## KReO4 [I41/a], gap: HSE06, wavelength: 589, thickness: 500
an independent-particle absorption spectrum (r2SCAN, shifted to HSE06's gap) results
Abbe no.: 31.4

## LiH2PO4·H2O [P1], gap: HSE06, wavelength: 589, thickness: 500
an independent-particle absorption spectrum (r2SCAN+D4, shifted to HSE06's gap) results
Abbe no.: 88.9

## SrZrF6 [Cmme], gap: HSE06, wavelength: 589, thickness: 500
an independent-particle absorption spectrum (r2SCAN, shifted to HSE06's gap) results
Abbe no.: 85.0

## RbLu2F7 [Pmmn], gap: HSE06, wavelength: 589, thickness: 500
an independent-particle absorption spectrum (r2SCAN+rVV10, shifted to HSE06's gap) results
Abbe no.: 103.9

## K5As2O4(N3)3 [P1], gap: HSE06, wavelength: 589, thickness: 500
an independent-particle absorption spectrum (r2SCAN+rVV10, shifted to HSE06's gap) results
Abbe no.: 28.6

## Rb4CO2(C2O4)2 [P2/m], gap: HSE06, wavelength: 589, thickness: 500
an independent-particle absorption spectrum (r2SCAN, shifted to HSE06's gap) results
Abbe no.: 56.0

## As2O3 [Fdd2], gap: HSE06, wavelength: 589, thickness: 500
an independent-particle absorption spectrum (r2SCAN+D4, shifted to HSE06's gap) results
Abbe no.: 31.1

## Na2MgF4 [Pbam], gap: HSE06, wavelength: 589, thickness: 500
an independent-particle absorption spectrum (r2SCAN, shifted to HSE06's gap) results
Abbe no.: 115.8

## KAcSn2O6 [I-42m], gap: HSE06, wavelength: 589, thickness: 500
an independent-particle absorption spectrum (r2SCAN+rVV10, shifted to HSE06's gap) results
Abbe no.: 32.2

## (POCl3)(Cl2) [Pc], gap: HSE06, wavelength: 589, thickness: 500
an independent-particle absorption spectrum (r2SCAN+D4, shifted to HSE06's gap) results
Abbe no.: 40.3

## DyLuS3 [R3], gap: HSE06, wavelength: 589, thickness: 500
an independent-particle absorption spectrum (PBE, shifted to HSE06's gap) results
Abbe no.: 12.7

## LiAgF4 [C2/m], gap: HSE06, wavelength: 589, thickness: 500
an independent-particle absorption spectrum (r2SCAN, shifted to HSE06's gap) results
Abbe no.: 14.3

## ZrVF6 [Fm-3m], gap: HSE06, wavelength: 589, thickness: 500
an independent-particle absorption spectrum (r2SCAN+U, shifted to HSE06's gap) results
Abbe no.: 9.8

## VO2 [P-62c], gap: HSE06, wavelength: 589, thickness: 500
an independent-particle absorption spectrum (r2SCAN+U, shifted to HSE06's gap) results
Abbe no.: 6.1

## BaAlF5 [P212121], gap: HSE06, wavelength: 589, thickness: 500
an independent-particle absorption spectrum (r2SCAN, shifted to HSE06's gap) results
Abbe no.: 114.2

## KLaO2 [R-3m], gap: HSE06, wavelength: 589, thickness: 500
an independent-particle absorption spectrum (r2SCAN, shifted to HSE06's gap) results
Abbe no.: 36.6